compound  system  functional  remark  result
the aqueous cleavage of the Ge-Ge bond of Ge(GeH3)(OH)F-GeH3 (a cluster model of germanium) by HF2⁻  3 further explicit waters, etchant at 1 mol/L, associative path  PBE0-D3(BJ)/SMD//B3LYP-D4  this method missed its lab check; ωB97M-V's barriers for Ge and SiGe are far above those from measured etch rates  Gibbs energy barrier at 25 °C (largest rise from the reactants or any minimum reached first) 125.6 kJ/mol; log10 of the Eyring rate per bond in s⁻¹ (25 °C, 1 mol/L of etchant) -9.2
H₃PO₄-mediated Si–O bond scission in the SiO₂ model cluster Si(OSiH₃)(OH)₂-OSiH₃ in water  1 further explicit water, etchant at 1 mol/L, a second alternative to the lowest path found, associative path  ωB97M-V/C-PCM//B3LYP-D4  this method missed its lab check; a structure keeps a stray imaginary mode  Gibbs energy barrier at 25 °C (largest rise from the reactants or any minimum reached first) 88.2 kJ/mol
neutral aqueous hydrolysis of Ge(SiH₃)(OH)₂–SiH₃ (a cluster mimicking SiGe) at the Ge–Si bond  2 further explicit waters, in pure water, an alternative to the lowest path found, direct path with no adduct  ωB97M-V/C-PCM//B3LYP-D4  this method missed its lab check; ωB97M-V's barriers for Ge and SiGe are far above those from measured etch rates  Gibbs energy barrier at 25 °C (largest rise from the reactants or any minimum reached first) 172.1 kJ/mol
the aqueous oxidation of the Si-Ge bond of Si(GeH3)3-GeH3 (a cluster model of SiGe) by H2O2 with NH3  3 further explicit waters, etchant at 1 mol/L, its parts already together, multistep oxidation  PBE0-D3(BJ)/SMD//B3LYP-D4  this method missed its lab check; ωB97M-V's barriers for Ge and SiGe are far above those from measured etch rates  Gibbs energy barrier at 25 °C (largest rise from the reactants or any minimum reached first) 89.8 kJ/mol; log10 of the Eyring rate per bond in s⁻¹ (25 °C, 1 mol/L of preassociated etchant) -2.9
SiH₂(GeH₃)-GeH₃ + H₂O₂ reaction in water (Si–Ge bond oxidation, cluster model of SiGe)  2 further explicit waters, etchant at 1 mol/L, multistep oxidation  ωB97M-V/SMD//B3LYP-D4  this method missed its lab check; ωB97M-V's barriers for Ge and SiGe are far above those from measured etch rates  Gibbs energy barrier at 25 °C (largest rise from the reactants or any minimum reached first) 129.9 kJ/mol; log10 of the Eyring rate per bond in s⁻¹ (25 °C, 1 mol/L of etchant) -10.0; log10 of the second-order Eyring rate constant per bond in L mol⁻¹ s⁻¹ (25 °C, dilute limit) -10.0
OH⁻ attack on a Si(OH)₃-Ge(GeH₃)₃ cluster representing SiGe with Si–Ge bond rupture in aqueous medium  3 further explicit waters, etchant at 1 mol/L, associative path  LC-ωPBE-D3(BJ)/SMD//B3LYP-D4  this method missed its lab check; ωB97M-V's barriers for Ge and SiGe are far above those from measured etch rates  Gibbs energy barrier at 25 °C (largest rise from the reactants or any minimum reached first) 53.4 kJ/mol; log10 of the Eyring rate per bond in s⁻¹ (25 °C, 1 mol/L of etchant) 3.4
the aqueous cleavage of the Ti-O bond of Ti(OH)3-OTi(OH)3 (a cluster model of TiO2) by HF  2 further explicit waters, etchant at 1 mol/L, a path on which the metal first binds the new group  ωB97M-V/C-PCM//B3LYP-D4  this method missed its lab check; the metal has fewer neighbors than in many solids, so may react far more easily than its film; the metal may hold too few waters; ωB97M-V's barriers on metals are below measured ones; forms with a further bridge, which can be much lower, were left out  Gibbs energy barrier at 25 °C (largest rise from the reactants or any minimum reached first) 61.8 kJ/mol; log10 of the Eyring rate per bond in s⁻¹ (25 °C, 1 mol/L of etchant) 2.0
Ge-H cleavage by NH₂O⁻(aq) in GeH₃-H  3 further explicit waters, etchant at 1 mol/L, an alternative to the lowest path found, direct path with no adduct  LC-ωPBE-D3(BJ)/SMD//B3LYP-D4  this method missed its lab check; ωB97M-V's barriers for Ge and SiGe are far above those from measured etch rates  Gibbs energy barrier at 25 °C (largest rise from the reactants or any minimum reached first) 134.5 kJ/mol
the aqueous cleavage of the Zn-O bond of Zn(OH)(H2O)2-OZn(OH)(H2O)2 (a cluster model of an oxide of In, Ga, Zn or Sn, such as IGZO or ITO) by HF2⁻  3 further explicit waters, etchant at 1 mol/L, a path on which the metal first binds the new group  ωB97M-V/SMD//B3LYP-D4  this method missed its lab check; the metal has fewer neighbors than in many solids, so may react far more easily than its film; the metal may hold too few waters; ωB97M-V's barriers on metals are below measured ones; forms with a further bridge, which can be much lower, were left out  Gibbs energy barrier at 25 °C (largest rise from the reactants or any minimum reached first) 40.3 kJ/mol; log10 of the Eyring rate per bond in s⁻¹ (25 °C, 1 mol/L of etchant) 5.7
aqueous cleavage of the Si-O bond of SiF-O at a corner of the cage Si4O6, whose other corners bear H (a cluster model of SiO2) by water (helped by H3PO4)  3 further explicit waters, etchant at 1 mol/L, associative path  ωB97M-V/SMD//B3LYP-D4  this method missed its lab check  Gibbs energy barrier at 25 °C (largest rise from the reactants or any minimum reached first) 40.5 kJ/mol; log10 of the Eyring rate per bond in s⁻¹ (25 °C, 1 mol/L of etchant) 5.7; log10 of the second-order Eyring rate constant per bond in L mol⁻¹ s⁻¹ (25 °C, dilute limit) 5.7
aqueous reaction in which the HO₂⁻ anion oxidizes the germanium–silicon bond of the SiGe model cluster Ge(SiH₃)(OH)F-SiH₃  3 further explicit waters, etchant at 1 mol/L, multistep oxidation  ωB97M-V/C-PCM//B3LYP-D4  this method missed its lab check; ωB97M-V's barriers for Ge and SiGe are far above those from measured etch rates  Gibbs energy barrier at 25 °C (largest rise from the reactants or any minimum reached first, even off the path) 49.8 kJ/mol; log10 of the Eyring rate per bond in s⁻¹ (25 °C, 1 mol/L of etchant) 4.1
aqueous scission of the scandium–nitrogen bond in ScF₂(H₂O)-NHSc(OH)₂(H₂O) (a molecular model for ScN) by HF in the presence of H₃O⁺  3 further explicit waters, etchant at 1 mol/L, its parts already together, a path on which the metal first binds the new group  LC-ωPBE-D3(BJ)/SMD//B3LYP-D4  this method missed its lab check; the metal has fewer neighbors than in many solids, so may react far more easily than its film; the metal may hold too few waters; ωB97M-V's barriers on metals are below measured ones; forms with a further bridge, which can be much lower, were left out  Gibbs energy barrier at 25 °C (largest rise from the reactants or any minimum reached first) 54.3 kJ/mol; log10 of the Eyring rate per bond in s⁻¹ (25 °C, 1 mol/L of preassociated etchant) 3.3
Si(OSiH₃)(CH₃)₂–OSiH₃ + H₃PO₄·H₃O⁺ (aqueous Si–O cleavage, low-k OSG cluster model)  3 further explicit waters, etchant at 1 mol/L, its parts already together, associative path  LC-ωPBE-D3(BJ)/SMD//B3LYP-D4  this method missed its lab check  Gibbs energy barrier at 25 °C (largest rise from the reactants or any minimum reached first) 79.5 kJ/mol; log10 of the Eyring rate per bond in s⁻¹ (25 °C, 1 mol/L of preassociated etchant) -1.1
Si–N scission of a water-solvated silicon nitride cluster (Si(NHSiH₃)(OH)₂-NHSiH₃) by H₃PO₄ in combination with the H₃O⁺ cation  3 further explicit waters, etchant at 1 mol/L, its parts already together, associative path  r2SCAN-D4/SMD//B3LYP-D4  this method missed its lab check; ωB97M-V's Si-N barriers are far below those from measured etch rates  Gibbs energy barrier at 25 °C (largest rise from the reactants or any minimum reached first, even off the path) 28.8 kJ/mol; log10 of the Eyring rate per bond in s⁻¹ (25 °C, 1 mol/L of preassociated etchant) 7.7
Si-O bond-breaking step in the wet etch of Si(CH₃)₂(OH)-OSiH₃ (low-k organosilicate glass cluster model) by aqueous HF with H₃PO₄  3 further explicit waters, etchant at 1 mol/L, its parts already together, an alternative to the lowest path found, associative path  ωB97M-V/C-PCM//B3LYP-D4  this method missed its lab check  Gibbs energy barrier at 25 °C (largest rise from the reactants or any minimum reached first) 87.2 kJ/mol
H₃PO₄-mediated Si–O bond scission in the SiO₂ model cluster Si(OH)₂F-OSi(OH)₃ in water  4 further explicit waters, etchant at 1 mol/L, an alternative to the lowest path found, associative path  ωB97M-V/SMD//B3LYP-D4  this method missed its lab check  Gibbs energy barrier at 25 °C (largest rise from the reactants or any minimum reached first) 69.5 kJ/mol